Computed values

Q: What does r2SCAN+rVV10 give for (101)-oriented anatase-phase TiO2 with HCl adsorbed on its previously bare surface at an areal density of 1.7 nm⁻² (1.16 nm² cell) (remark: from a provisional projection)?
A: The average O-Ti back-bond ICOHP before surface modification (bonds that stay intact, surface O that receives 1 added H) is -5.92 eV and the final-state average ICOHP of the unbroken back bonds to Ti of surface O atoms having 1 added H neighbours is -3.76 eV.

Task: estimate the r2SCAN+rVV10 result for the TiN(100) surface carrying 11.2 adsorbed hydrogen atoms per nm², with no adsorbates beforehand (0.71 nm² cell) (remark: a rebuilt layer, which a real surface needn't reach; from a provisional projection).
Answer: mean N–Ti back-bond ICOHP on the unmodified surface (bonds that stay intact, surface N later lifted and bonded to 3 added H) -3.38 eV and post-modification average ICOHP of the intact back-bonds to Ti from a raised surface N coordinated to 3 added H -2.53 eV